First-principles data

Compound  Symmetry  Functional  Remark  Magnetic moment per atom [μB per atom]
double perovskite Ca₂MgWO₆  -  hybrid DFT (HSE06)  -  0.00
ZnGeTeO₆  #149  hybrid DFT (HSE06)  -  0.00
ZnSe₂  #113  hybrid DFT (HSE06)  -  0.00
In18Mo2ReO36  P-3  DFT (r2SCAN)  the magnetic order is undecided  0.02
CuFe₂V₃O₁₂  #2  r2SCAN+U  -  0.00
HoPtSn  P-62m  DFT (r2SCAN)  4f moments left out  0.00
Ag24S8BrF7  R3  DFT (r2SCAN)  -  0.00
Zr₂TcOs  #225  DFT (r2SCAN)  -  0.00
HgCd₂Te₂Se  #36  r2SCAN+rVV10  -  0.00
Bi₃AsTe₂  #15  r2SCAN+rVV10  -  0.00
ScGaO₃  #12  r2SCAN+rVV10  -  0.00
Ca₂Ti₃O₈  #12  r2SCAN+rVV10  -  0.00
Zr₂C  #164  DFT (PBEsol)  -  0.00
Sr2GaBr  Cmcm  r2SCAN+rVV10  -  0.07
Li2PbSiO4  I-42m  DFT (r2SCAN)  -  0.00
Ga₂V₃O₈  #64  DFT (r2SCAN)  -  0.00